| Compound | Symmetry | Functional | Remark | Energy difference E(P-1) − E(this phase) [eV/atom] |
|---|---|---|---|---|
| HfBr3 | P63/mcm | rev-vdW-DF2 | has imaginary modes; open d shells are described poorly without a U | 0.029 |